monoclinic ordered Ga0.6Al0.4P0.8As0.2 in Cm, V_P^{0} defect (site 3 of 4), 30-atom cell, from the pure elements
functional: DFT-LDA
remark: doubtful: it includes the strain energy of another functional's geometry
defect formation enthalpy ΔH_f: 4.3 eV

orthorhombic ZrO2 in Pca21, V_O^{0} defect (3-fold site), 24-atom cell, O-rich
functional: GGA-PBE
remark: doubtful: it includes the strain energy of another functional's geometry
defect formation enthalpy ΔH_f: 6.0 eV

orthorhombic TaNb2BiO10 in Amm2, V_O^{0} defect (site 3 of 6), 28-atom cell, from the pure elements
functional: SevenNet-0 (machine-learned potential)
defect formation enthalpy ΔH_f: -1.1 eV

trigonal ordered Mg0.5Zn0.5O in P3m1, Zn_Mg^{0} defect, 36-atom cell, from the pure elements
functional: SevenNet-0+D3(BJ) (machine-learned potential)
defect formation enthalpy ΔH_f: 2.5 eV

trigonal ordered LiCl0.5Br0.5 in P3m1, Li_i^{0} defect, 36-atom cell, from the pure elements
functional: GGA-PBEsol
defect formation enthalpy ΔH_f: 1.7 eV

rhombohedral ordered Ga0.75Al0.25P0.5As0.5 in R3m, As_P^{0} defect (site 2 of 2), 32-atom cell, from the pure elements
functional: revTPSS
remark: doubtful: it includes the strain energy of another functional's geometry
defect formation enthalpy ΔH_f: 0.1 eV

monoclinic GaAl5P6 in Cm, V_P^{0} defect (site 5 of 6), 36-atom cell, from the pure elements
functional: GGA-PBE
defect formation enthalpy ΔH_f: 4.0 eV

Ge3Si3N8 in P-6, neutral N vacancy (next to 1 Ge and 2 Si), 28-atom cell, from the pure elements
functional: MACE-MPA-0 (machine-learned potential)
defect formation enthalpy ΔH_f: 3.7 eV

CdHg3Se4 in P-42m, neutral Hg vacancy (site 2 of 2), under -0.5% of biaxial strain in the (001) plane, 32-atom cell, from the pure elements
functional: AM05
remark: doubtful: it includes the strain energy of another functional's geometry
defect formation enthalpy ΔH_f: 2.0 eV

MoAsI in P63mc, neutral Mo-on-I antisite, 24-atom cell, from the pure elements
functional: PET-MAD-S 1.6 (machine-learned potential)
remark: doubtful: it includes the strain energy of another functional's geometry
defect formation enthalpy ΔH_f: 3.5 eV

hexagonal TaMoS4 in P-6m2, S_Mo^{0} defect, 24-atom cell, from the pure elements
functional: GGA-PBEsol
remark: doubtful: it includes the strain energy of another functional's geometry
defect formation enthalpy ΔH_f: 5.4 eV

hexagonal SiO2 in P6322, V_O^{0} defect (site 1 of 2), 36-atom cell, Si-rich
functional: PBEsol+D3(BJ)
remark: doubtful: it includes the strain energy of another functional's geometry
defect formation enthalpy ΔH_f: 0.9 eV

BiSb3Se4Te2, Bi_Se^{0} defect (site 2 of 4) in a sheet, 20-atom cell, from the pure elements
functional: r²SCAN
defect formation enthalpy ΔH_f: 1.0 eV

tetragonal Hf2Ge in I4/mcm, V_Ge^{0} defect, under -2% of biaxial strain in the (001) plane, 24-atom cell, Ge-rich
functional: PET-OMat-S (machine-learned potential)
defect formation enthalpy ΔH_f: 2.8 eV

rhombohedral MgZn5O6 in R3, V_Zn^{0} defect (site 3 of 3), 24-atom cell, from the pure elements
functional: SevenNet-0 (machine-learned potential)
defect formation enthalpy ΔH_f: 5.5 eV

hexagonal ordered W0.25Mo0.75Se2 in P-6m2, W_Mo^{0} defect (site 1 of 2), 48-atom cell, from the pure elements
functional: PBE+D3(BJ)
defect formation enthalpy ΔH_f: 0.3 eV

orthorhombic InAl2N3 in Cmc21, V_N^{0} defect (next to 3 Al and 1 In), 24-atom cell, from the pure elements
functional: GGA-PBEsol
remark: doubtful: it relaxed to a cell whose proportions differ from the given one's by over 8%
defect formation enthalpy ΔH_f: 4.4 eV

Hf2Sn2S7Te in Cm, neutral Te interstitial, 24-atom cell, from the pure elements
functional: rSCAN
remark: doubtful: it includes the strain energy of another functional's geometry
defect formation enthalpy ΔH_f: 1.6 eV

Ag, H_i^{0} defect, 27-atom cell, from the pure elements
functional: SevenNet-l3i5 (machine-learned potential)
defect formation enthalpy ΔH_f: 0.5 eV

monoclinic ordered Al0.5Ga0.5As in Cm, V_As^{0} defect (site 1 of 4), 36-atom cell, from the pure elements
functional: PET-OMat-S+D3(BJ) (machine-learned potential)
defect formation enthalpy ΔH_f: 3.4 eV

CoNiAl2 in P4/mmm, neutral Al vacancy, 32-atom cell, from the pure elements
functional: MACE-MPA-0 (machine-learned potential)
defect formation enthalpy ΔH_f: 2.7 eV

trigonal SnGe3Si8 in P3m1, V_Si^{0} defect (site 6 of 8), 36-atom cell, from the pure elements
functional: GGA-PBE
remark: doubtful
defect formation enthalpy ΔH_f: 2.4 eV

rhombohedral Si in R-3m, V_Si^{0} defect, under +1% of biaxial strain in the (111) plane, 32-atom cell, from the pure elements
functional: GGA-PBE
remark: doubtful: it includes the strain energy of another functional's geometry
defect formation enthalpy ΔH_f: 3.9 eV
experimental value: Si (Fd-3m): vacancy formation energy = 3.6 eV (EPR)

trigonal ordered Si0.5Sn0.5 in P3m1, Si_Sn^{0} defect (next to 4 Sn), 24-atom cell, Si-rich
functional: GGA-PBE
remark: doubtful: it includes the strain energy of another functional's geometry
defect formation enthalpy ΔH_f: 0.1 eV